Simulation summary

monoclinic Mg3 S2 Se1 in Cc
functional: DD-r2SCANH with spin-orbit coupling
calculated E_g: 5.2 eV

monoclinic iron monogermanide(010) in C2/m
functional: r2SCAN
workfunction: 4.8 eV

ThNI in R-3m
functional: r2SCAN+D4
shear modulus: 20 GPa
E: 51 GPa

V5Ru in Cmmm
functional: r2SCAN
ΔE_f: -0.3 eV/atom

monoclinic strontium dialuminate in C2/c
functional: DD-r2SCANH with spin-orbit coupling
calculated E_g: 7.8 eV
experimental value: SrAl4O7 (C2/c): optical gap = 5.11 eV (powder, doped with 15% Dy3+, combustion synthesis, UV absorption)

yttrium gallium garnet (YGG)
functional: HSE06
calculated E_g: 5.4 eV
experimental value: band gap = 6.6 eV (garnet, 298 K)

hexagonal Cr3 Si1 Ta2 in P6_3/mmc
functional: r2SCAN+rVV10
bulk modulus: 261 GPa

ZnMnSi2O6 in C2/c
functional: r2SCAN+U
average volume per atom: 12 A^3/atom

tetragonal Hg1 Se5 Zn4 in I-4
functional: r2SCAN+rVV10
ΔE_f: -0.7 eV/atom

stannite Cu2ZnSiTe4(001)
functional: r2SCAN
remark: on (001), next to Cu and Te
r2SCAN activation energy for H2 dissociation from the gas phase: 1.757 eV
r2SCAN energy of H2 fragments coadsorbed on neighboring sites: 1.67 eV
H2 dissociation TS energy (r2SCAN): 1.76 eV

monoclinic Ga3 N5 Sr3 in C2/c, neutral N monovacancy, nitrogen chemical potential at its upper limit
functional: r2SCAN
defect formation enthalpy ΔH_f: 2.0 eV

trigonal Mn1 Sb2 V1 in P-3m1
functional: r2SCAN
largest local moment: 3.84 μB
J_s: 0.63 T
unsigned degree of spin polarisation at E_F: 71 %
energy of the lowest non-ferromagnetic order relative to the ferromagnetic state: -13 meV per magnetic atom

orthorhombic Sb1 Zr1 in Cmcm
functional: r2SCAN
ΔE_f: -0.8 eV/atom

hexagonal Os3 W1(0001) in P6_3/mmc
functional: r2SCAN+rVV10
workfunction: 5.1 eV

orthorhombic C1 F5 N1 S1 in Pnma
functional: r2SCAN+rVV10
net spin moment: 0.0 μB per atom

KCu3S2 in C2/m
functional: r2SCAN
net spin moment: 0.0 μB per atom